{"formula": "La6CoO12", "sg": "R-3", "xc": "SevenNet-l3i5 (machine-learned potential)", "remark": "without LO-TO splitting", "maximum zone-center phonon frequency (no LO-TO splitting) [1/cm]": 512}
{"formula": "Mg2Zn3S3Te2", "sg": "R3m", "case": "+2% strain along [1-100], no Poisson relaxation", "xc": "r²SCAN", "remark": "without LO-TO splitting", "maximum zone-center phonon frequency (no LO-TO splitting) [1/cm]": 360}
{"formula": "AuBiS2", "sg": "R-3m", "case": "+0.75% biaxial strain in the (0001) plane", "xc": "HSE", "remark": "without LO-TO splitting", "maximum zone-center phonon frequency (no LO-TO splitting) [1/cm]": 387}
{"formula": "TaMoS3Te", "sg": "P3m1", "case": "-2% biaxial strain in the (0001) plane", "xc": "r2SCAN+D3(BJ)", "remark": "without LO-TO splitting", "maximum zone-center phonon frequency (no LO-TO splitting) [1/cm]": 457}
{"formula": "Y2In2AlN5", "sg": "R-3m", "xc": "HSE", "remark": "without LO-TO splitting", "maximum zone-center phonon frequency (no LO-TO splitting) [1/cm]": 660}
{"formula": "CdSiGeO5", "sg": "C2/c", "xc": "HSE", "remark": "without LO-TO splitting", "maximum zone-center phonon frequency (no LO-TO splitting) [1/cm]": 932}
{"formula": "ZrMoNiSi3", "sg": "Amm2", "xc": "GGA-PBEsol", "remark": "without LO-TO splitting", "maximum zone-center phonon frequency (no LO-TO splitting) [1/cm]": 389}
{"formula": "Sc2PbTiO6", "sg": "R3", "xc": "MACE-MPA-0 (machine-learned potential)", "remark": "without LO-TO splitting", "maximum zone-center phonon frequency (no LO-TO splitting) [1/cm]": 619}
{"formula": "Al6TeO12", "sg": "R-3", "xc": "SevenNet-l3i5 (machine-learned potential)", "remark": "without LO-TO splitting", "maximum zone-center phonon frequency (no LO-TO splitting) [1/cm]": 784}
{"formula": "Al5N3O3", "sg": "Pmm2", "xc": "SOGGA", "remark": "without LO-TO splitting", "maximum zone-center phonon frequency (no LO-TO splitting) [1/cm]": 1001}
{"formula": "HfNbAsP", "sg": "P-6m2", "xc": "MACE-MPA-0 (machine-learned potential)", "remark": "without LO-TO splitting", "maximum zone-center phonon frequency (no LO-TO splitting) [1/cm]": 356}
{"formula": "Y2PdAg", "sg": "Fm-3m", "xc": "GGA-PBEsol", "remark": "without LO-TO splitting", "maximum zone-center phonon frequency (no LO-TO splitting) [1/cm]": 163}